With r2SCAN+rVV10, we obtain for Pb4CuO5 (P4) a cell volume per atom of 20.8 Å³/atom.
Calculations on Co$_4$Mn$_4$BP$_3$ (Pm, No. 6) with r²SCAN yield a magnetization M of 1.17 μB per atom.
Calculations on Tl$_2$Nb$_4$C$_3$ (P$\bar{3}$m1, No. 164) with r²SCAN yield a cell volume per atom of 15.0 Å³/atom.
With r2SCAN+U, we obtain for iron titanium trioxide (FeTiO$_3$) (P4$_2$/nmc, No. 137) a calculated density of 4.92 g/cm³ and a decomposition energy ΔE$_d$ (compound minus competing phases) of 86 meV atom⁻¹. Measurements on FeTiO3 (ilmenite, R-3) find a density of 4.75 g/cm³ (specific gravity of mineral).
With r²SCAN, we obtain for Pb$_3$La$_5$Sb (P6$_3$/mcm, No. 193) a calculated E$_g$ of 0.00 eV.
With HSEsol, we obtain for germanium ditelluride (GeTe$_2$) (Pna2$_1$, No. 33) a calculated min. direct gap of 1.05 eV and a calculated density of 5.54 g/cm³.
Calculations on Bi$_2$O$_5$Se (Cmc2$_1$, No. 36) with an optimally tuned hybrid (PBE-based) yield a tuned amount of Fock exchange in the short range of 23.9 % and a quadratic spread of the Wannier function used to tune the functional of 0.97 Å².
With r²SCAN, we obtain for VTiLi$_2$O$_4$ (P$\bar{1}$, No. 2) a cell volume per atom of 8.6 Å³/atom.
Calculations on lithium iron dioxide (LiFeO$_2$) (I$\bar{4}$2d, No. 122) with r2SCAN+U yield a calculated density of 3.58 g/cm³ and a decomposition energy ΔE$_d$ (compound minus competing phases) of 23 meV atom⁻¹. When LiFeO2 (cubic, Fm-3m) is measured, the density is 4.368 g/cm³ (single crystal).
Calculations on CdPoO$_3$ (Pna2$_1$, No. 33) with GGA-PBEsol yield a cell volume per atom of 14.2 Å³/atom.
Calculations on PtBS3 (P-31m) with r²SCAN yield a calculated density of 5.56 g/cm³ and an E$_{coh}$ per atom of 4.58 eV/atom.
With GGA-PBE, we obtain for Cu$_4$Y$_5$Si$_4$Br$_2$ (P$\bar{3}$m1, No. 164) a cell volume per atom of 22.2 Å³/atom.
With r²SCAN, we obtain for HfBiLuO$_2$ (I4mm, No. 107) a cell volume per atom of 17.1 Å³/atom.
With HSE, we obtain for LiBeSO$_4$F (P$\bar{1}$, No. 2) a calculated min. direct gap of 8.54 eV, a calculated density of 2.26 g/cm³ and a decomposition energy ΔE$_d$ (compound minus competing phases) of 14 meV atom⁻¹.
With GGA-PBE, we obtain for CaSiB$_2$O$_6$ (Ibam, No. 72) a formation energy per atom of -2.65 eV/atom.
With r²SCAN, we obtain for Tl$_2$CO$_3$·H$_2$O (P1, No. 1) a formation energy per atom of -1.13 eV/atom.
With r²SCAN, we obtain for U$_2$InSe$_6$ (Immm, No. 71) a cell volume per atom of 27.4 Å³/atom.
Calculations on AgF$_4$ (I4$_1$md, No. 109) with GGA-PBE yield a cell volume per atom of 15.1 Å³/atom.
With r2SCAN+rVV10, we obtain for ZrPbSiO$_5$ (C2/c, No. 15) a calculated density of 6.19 g/cm³ and an E$_{coh}$ per atom of 6.41 eV/atom.
Calculations on YAgSe$_2$ (R$\bar{3}$m, No. 166) with r²SCAN yield a cell volume per atom of 24.2 Å³/atom.
Calculations on GaIr$_2$CeSi (P4/nmm, No. 129) with GGA-PBE yield a magnetization M of 0.00 μB per atom.
Calculations on FeLiS$_2$ (P1, No. 1) with r²SCAN yield a calculated min. direct gap of 1.24 eV.
With r2SCAN+rVV10, we obtain for Ir$_2$BaAs$_2$ (P3$_2$21, No. 154) a formation energy per atom of -0.71 eV/atom.
Calculations on BaFe4S7 (Cm) with r²SCAN yield a formation energy per atom of -0.84 eV/atom.
Calculations on Cd$_2$Y (P4/mmm, No. 123) with r²SCAN yield a formation energy per atom of -0.29 eV/atom.
Calculations on V$_2$RbOTe$_2$ (P4/mmm, No. 123) with r2SCAN+rVV10 yield a calculated density of 5.47 g/cm³, a decomposition energy ΔE$_d$ (compound minus competing phases) of -55 meV atom⁻¹, an E$_{coh}$ per atom of 4.50 eV/atom and a density of states at the Fermi energy of 0.36 per eV per atom.
Calculations on In$_2$Ba (Imma, No. 74) with r²SCAN yield a cell volume per atom of 32.6 Å³/atom.
Calculations on Ba$_3$ClF$_5$ (P2$_1$/m, No. 11) with GGA-PBE yield a magnetization M of 0.00 μB per atom.
Calculations on Li2GeVO5 (P4/nmm) with r²SCAN yield a calculated density of 3.78 g/cm³, a decomposition energy ΔE$_d$ (compound minus competing phases) of 6 meV atom⁻¹ and an E$_{coh}$ per atom of 5.19 eV/atom.
Calculations on TiCs$_2$S$_3$ (C2/m, No. 12) with r2SCAN+rVV10 yield a formation energy per atom of -1.63 eV/atom.
Calculations on diiron trioxide (Fe$_2$O$_3$) (P$\bar{1}$, No. 2) with r2SCAN+U yield a maximum local magnetic moment of 3.97 μ_B, a J$_s$ of 0.00 T and a magnetic energy difference ΔE = E$_{other}$ − E$_{FM}$ (lowest-energy other order) of -189 meV per magnetic atom. In experiments on Fe2O3 (hematite, R-3c), the ordered moment is 4.9 μB (for Fe, bulk). In experiments on Fe2O3 (maghemite), the saturation magnetisation is 0.52 T.
Calculations on MoCr$_2$Te$_6$ (P3m1, No. 156) with r²SCAN yield a calculated density of 6.42 g/cm³, a decomposition energy ΔE$_d$ (compound minus competing phases) of 36 meV atom⁻¹, an E$_{coh}$ per atom of 3.24 eV/atom and a density of states at the Fermi energy of 0.31 per eV per atom.